DFT results

[r2SCAN+rVV10] dried amorphous SiO2 substrate with exposed, strained silicon sites and 1.4 × 10¹⁴ free OH groups per cm², O atom (bonded to P, and to Si of the surface) of intact adsorbed BuPO3H2, coverage 0.69 per nm² (remark: one small patch, and a learned potential made the glass; the surface is metastable, as it has a lower form; at best metastable, as a reacted form is lower): bond length O-P = 1.54 Å, bond length O-Si (to the surface) = 1.74 Å, height above the adsorbate-free surface's top heavy atom = 0.0 Å
[r2SCAN] wurtzite Al0.75Sc0.25N with Ca on 8.33% of the cation sites and Ti on 8.33% of the cation sites, stress-free, one quasi-random Al28Sc12Ti4Ca4N48 cell, single domain (remark: the same calculation in r2SCAN+rVV10 missed its lab check): piezoelectric constant d33 = 20.1 pm/V, piezoelectric constant d31 = -7.4 pm/V, piezoelectric constant d15 = -2.6 pm/V, piezoelectric constant d33,f of a clamped film (along c) = 11.20 pm/V
[r2SCAN] monoclinic ZnGaInO4 (P2/m, monoclinic), zinc on the gallium site next to an aluminum-on-gallium substitution, Ga and Zn ordered in rows, charge -1 (remark: such values missed their lab check, which had only other elements): initial-state Zn 2p binding-energy shift from the perfect crystal (one atom 1.5 Å from the defect's centre) = -0.52 eV, initial-state Zn 2p binding-energy shift from the perfect crystal (mean over 2 atoms 2.8 Å from the defect's centre, the lower in value of 2 sorts there) = -0.53 eV, initial-state Zn 2p binding-energy shift from the perfect crystal (mean over 2 atoms 2.8 Å from the defect's centre, the higher in value of 2 sorts there) = -0.34 eV, initial-state Ga 2p binding-energy shift from the perfect crystal (mean over 2 atoms 3.6 Å from the defect's centre) = -0.33 eV
[PBEsol] isolated Rh adatom on Rh(111) biaxially stretched by 3% (remark: not checked against measurements; functionals disagree on its spin): hopping diffusion barrier in the easiest direction = 0.342 eV
[r2SCAN] non-crystalline In–Ga–Zn oxide with [In]:[Ga]:[Zn] = 1:3:6, In atom (with a share of the trapped electrons; neighbours O at 2.23, 2.26, 2.33 and 2.43 Å; nearest metal Zn at 2.97 Å; 3.5 Å from the defect) at interstitial H (charge -1; as a hydroxyl; nearest metals Zn at 2.5 Å, Zn at 2.6 Å, In at 2.7 Å, Ga at 3.0 Å and Zn at 3.0 Å) (remark: not checked against measurements; a learned potential made the glass; it may ionize in a larger cell; metals trap two of the electrons, and in HSE06 such forms are almost never as stable as charge +1; includes a lasting rearrangement of the glass; without the cell's charged background, about 0.2 eV higher per unit of positive charge; with the core hole its sign may differ): initial-state In 1s binding-energy shift (relative to its element's mean in the defect-free film) = -0.15 eV, initial-state In 1s binding-energy shift (relative to the same atom without the defect) = -0.38 eV
[r2SCAN+rVV10] Nb adatom on free-standing graphene with a divacancy, where it lands: Bader charge of Nb = 1.70 e, Hirshfeld moment of Nb = 0.69 μB, net spin moment = 1 μB, shortest Nb-C distance = 2.09 Å
[r2SCAN] V_O defect in amorphous In-Zn oxide, In/Zn = 2/1, 168-atom sample no. 4 (remark: a learned potential made the glass; not checked against measurements; the RPA puts such levels lower in energy): transition level below conduction band (+2/0, between each charge's most stable site) = -0.79 eV
[PBEsol] isolated Co adatom on Mo(110) whose top layer contains Al at a fraction of 1/4 (remark: the same calculation in r2SCAN+rVV10 missed its lab check on metal adatoms; functionals disagree on its spin; the added element's arrangement is assumed): adsorption energy from the free atom (negative if bound) = -5.048 eV
[RPBE ΔSCF on r2SCAN+rVV10 geometries] Ru(0001), with a quarter layer of O in hcp hollows (2×2), surface Ru atom (bonded to 9 Ru, and to Cl of the adsorbate; 1.2 Å below the adsorbate-free surface's top heavy atom; one of 2 alike) beside intact adsorbed MoO2Cl2, coverage 0.99 per nm² (remark: its lab check passed, but had no case like this; at best metastable, as a reacted form is lower): core-level Ru 3d5/2 binding energy (from the Fermi level, calibrated to one measured line) = 279.73 eV, core-level Ru 3d5/2 binding-energy shift (relative to the substrate's own line) = -0.27 eV
[optB88-vdW//rev-vdW-DF2] the reaction SiH3SiH2SiH2* → SiH2SiH2* + SiH3* on Ni/Si-terminated NiSi(111) (remark: not checked against measurements): reaction energy (each species adsorbed separately) = -1.07 eV
[scalar-relativistic CCSD(T)] K + Ti system (two neutral atoms in free space), lowest electronic state found, classical scattering by the repulsive part of the potential, by centre-of-mass energy (remark: not checked against measurements; less sure, as one determinant describes the pair poorly): momentum-transfer cross section (at 100 eV) = 3.49 Å², momentum-transfer cross section (at 300 eV) = 1.97 Å², momentum-transfer cross section (at 1000 eV) = 0.959 Å², momentum-transfer cross section (at 3000 eV) = 0.434 Å²
[r2SCAN] amorphous In2O3, In atom (bonded to 5 O at 2.09 to 2.15 Å), defect-free, quenched sample 2 (remark: such values missed their lab check, which had only other elements; a learned potential made the glass): quadrupole coupling C_Q of ¹¹⁵In = 258 MHz, field-gradient asymmetry η = 0.63
[HSE06 on r2SCAN geometries] non-crystalline In–Ga–Zn oxide with [In]:[Ga]:[Zn] = 1:3:2, O atom (bonded to 2 Ga and 1 Zn; 3.37 Å from the defect) at interstitial H (charge -1; as H on metal; nearest metals Zn at 1.7 Å, Zn at 1.7 Å, Ga at 2.8 Å, Ga at 3.0 Å and Ga at 3.4 Å) (remark: such values missed their lab check; a learned potential made the glass; usually not the lowest form at this charge): quadrupole coupling C_Q of ¹⁷O = 6.38 MHz
[rev-vdW-DF2] bond scission in CHOH* yielding HCO* + H* on hexagonal MoSi2(10-11) terminated by Si atoms (remark: not checked against measurements): reaction energy (each species adsorbed separately) = -0.80 eV
[r2SCAN+rVV10] amorphous Ga2O3, one H2O molecule, at one cell's lowest site, centred 2.3 Å from the nearest atom of the undisturbed glass, closest contact H to O 1.68 Å, at rest (remark: a learned potential made the glass; for the intact gas, which may also react with the glass): harmonic wavenumber of the guest with the glass held still (7th highest mode) = 300 cm-1, harmonic wavenumber of the guest with the glass held still (8th highest mode) = 290 cm-1, harmonic wavenumber of the guest with the glass held still (9th highest mode) = 230 cm-1
[r2SCAN+rVV10//rev-vdW-DF2] CH3CN adsorbed on the Al/Co-terminated CoAl(110) surface (remark: the same calculation in rev-vdW-DF2 missed its lab check; the slab's lower magnetic state isn't used): adsorption energy (negative if bound) = -2.52 eV, formation energy (against CH4(g), NH3(g) and H2(g)) = 1.31 eV
[LAK ΔSCF on r2SCAN geometries] amorphous In-Ga-Zn oxide (In:Ga:Zn = 3:1:2), Ga atom (with a share of the trapped electrons; neighbours O at 1.88, 1.94 and 2.00 Å; nearest metal Zn at 2.42 Å; 4.23 Å from the defect) at interstitial H (charge -1; as a hydroxyl; nearest metals Zn at 2.4 Å, Zn at 2.4 Å, Zn at 2.5 Å, In at 2.8 Å and In at 2.9 Å) (remark: not checked against measurements; a learned potential made the glass; metals trap two of the electrons, and in HSE06 such forms are almost never as stable as charge +1; without the cell's charged background, about 0.2 eV higher per unit of positive charge): core-level Ga 2p binding-energy shift (relative to its element's mean in the defect-free film) = -0.49 eV
[scalar-relativistic r2SCAN] an isolated pair of neutral Be and In atoms, lowest electronic state found, relative to the separate atoms (remark: not checked against measurements): interaction energy (0.125 Å apart) = 8974.5 eV, interaction energy (0.15 Å apart) = 6532.0 eV, interaction energy (0.2 Å apart) = 3879.4 eV, interaction energy (0.25 Å apart) = 2474.9 eV, interaction energy (0.3 Å apart) = 1634.8 eV, interaction energy (0.35 Å apart) = 1118.5 eV
[PBEsol ΔSCF on r2SCAN+rVV10 geometries] amorphous HfO2 with 6.7 OH per nm², Hf atom (bonded to 4 Br, and to 2 O of the surface) of intact adsorbed HfBr4, coverage 0.84 per nm² (remark: its lab check passed, but had no case like this; one small patch, and a learned potential made the glass; less sure for a transition metal in a compound): core-level Hf 4f7/2 binding-energy shift (relative to the substrate's own line) = 0.98 eV
[r2SCAN-D4//ωB97X-D3(BJ)] electron-induced dipolar dissociation of gaseous TiCl3(OAc) into Cl⁻ and TiCl2(OAc)⁺ (remark: not checked against measurements): thermochemical threshold energy at 0 K = 7.62 eV
[PBEsol] β-Si3N4(0001) (NH2: 6.0 nm⁻², NH: 6.0 nm⁻²), band of the symmetric N-H stretch of hydrogen-bonded NH2 bonded to Si (the higher in wavenumber of 2 such; 2 modes per cell) at the reacting site after the step N-MoF5* + NH3 → N-MoF4(NH2)* + HF (earlier: MoF6 binds at N-H and loses F as HF; one surface proton had also moved), 1.5 nm² cell (remark: such values missed their lab check in r2SCAN+rVV10; the product may have lower forms): harmonic wavenumber (intensity-weighted mean) = 3414 cm-1
[r2SCAN+rVV10] perovskite polymorph of SrTiO3, (111) film clamped to the lattice of SrNbO3, space group Cc, pseudocubic axes a ≤ b ≤ c (remark: not checked against measurements): lattice constant a = 3.959 Å, lattice constant b = 3.963 Å, lattice constant c = 3.963 Å, volume per formula unit = 62.11 Å³, mean bond angle at the anions that join octahedra = 170.4 degrees, largest deviation of a cell angle from 90° = 1.7 degrees
[r2SCAN ΔSCF on r2SCAN+rVV10 geometries] clean Si-Co-Si trilayer-terminated CoSi2(111), C atom (bonded to 3 H and C; one of 4 alike) of intact adsorbed Si(OEt)4, coverage 0.91 per nm² (remark: not checked against measurements): initial-state part of the C 1s shift (relative to C bonded to 3 H and C in gaseous Si(OEt)4, after adding the adsorbate-free surface's work function) = 1.84 eV
[r2SCAN-D4//ωB97X-D3(BJ)] the gas-phase ion-pair formation e⁻ + GeCl3(NH2) → GeCl3⁻ + NH2⁺ + e⁻ (remark: not checked against measurements): thermochemical threshold energy at 0 K = 10.65 eV